DFT results

amorphous In-Ga-Zn oxide (In:Ga:Zn = 5:1:6), In atom (with a share of the trapped electrons; neighbours O at 2.10, 2.15, 2.18 and 2.58 Å; nearest metal Zn at 2.65 Å; 4.13 Å from the defect) at interstitial H (charge -1; as a hydroxyl; nearest metals Zn at 2.5 Å, Zn at 2.6 Å, Ga at 2.6 Å, Zn at 2.7 Å and Zn at 3.0 Å); r2SCAN ΔSCF (remark: not checked against measurements; a learned potential made the glass; it may ionize in a larger cell; metals trap two of the electrons, and in HSE06 such forms are almost never as stable as charge +1; includes a lasting rearrangement of the glass; without the cell's charged background, about 0.2 eV higher per unit of positive charge); core-level In 3d binding-energy shift (relative to its element's mean in the defect-free film) -0.22 eV
amorphous In-Ga-Zn oxide (In:Ga:Zn = 10:1:1), In atom (neighbours O at 2.05, 2.09, 2.11, 2.16 and 2.24 Å; nearest metal In at 3.13 Å; 3.68 Å from the defect) at an O vacancy (charge +2; the missing O was bonded to 3 In and 1 Ga; nearest metals Ga at 2.0 Å, In at 2.3 Å, In at 2.4 Å, In at 2.9 Å and In at 3.5 Å); HSE06 ΔSCF on r2SCAN geometries (remark: not checked against measurements; a learned potential made the glass; includes a lasting rearrangement of the glass; without the cell's charged background, about 0.2 eV higher per unit of positive charge); core-level In 3d binding-energy shift (relative to its element's mean in the defect-free film) 0.00 eV
amorphous In-Ga oxide (In:Ga = 3:1), In atom (neighbours O at 2.07, 2.11, 2.12 and 2.14 Å; H at 1.88 Å; nearest metal Ga at 3.04 Å; 1.88 Å from the defect) at an O vacancy holding one H (charge +1; as H on metal; the missing O was bonded to 4 In; nearest metals In at 2.0 Å, In at 2.2 Å, In at 2.4 Å, In at 2.6 Å and In at 3.3 Å); LAK ΔSCF on r2SCAN geometries (remark: not checked against measurements; a learned potential made the glass; without the cell's charged background, about 0.2 eV higher per unit of positive charge); core-level In 3d binding-energy shift (relative to its element's mean in the defect-free film) 0.07 eV
amorphous In-Ga-Zn oxide (In:Ga:Zn = 1:4:1), In atom (with a share of the trapped electrons; neighbours O at 2.19 and 2.22 Å; nearest metal Ga at 3.28 Å; 2.49 Å from the defect) at an O vacancy holding one H (charge -1; as H on metal; the missing O was bonded to 1 In and 2 Ga; nearest metals Ga at 1.8 Å, Ga at 2.0 Å, In at 2.5 Å, Zn at 3.3 Å and Ga at 3.4 Å); HSE06 ΔSCF on r2SCAN geometries (remark: not checked against measurements; a learned potential made the glass; it may ionize in a larger cell; metals trap two of the electrons, and in HSE06 such forms are almost never as stable as charge +1; without the cell's charged background, about 0.2 eV higher per unit of positive charge); core-level In 3d binding-energy shift (relative to its element's mean in the defect-free film) -1.15 eV